[DFT (PBEsol)] Ga5HfSc2 (No. 107), neutral scandium vacancy (V_Sc), 64-atom simulation cell: D(E) averaged from about 0.4 eV below to about 0.4 eV above EF = 0.482 states/eV per atom
[BEEF-vdW] Ga7CuBa2 (No. 35) (remark: doubtful): D(E) averaged from about 0.4 eV below to about 0.4 eV above EF = 0.357 states/eV per atom
[SevenNet-0 (machine-learned potential)] CuRb4CsSb2 (No. 166): E_f = -0.3 eV/atom
[r2SCAN meta-GGA] PtSn4S2Se8 (No. 156), neutral selenium vacancy (V_Se) (site 7 of 8), supercell size: 45 atoms, reference: pure elements (remark: doubtful: it includes the strain energy of another functional's geometry): defect formation enthalpy ΔHf = 1.4 eV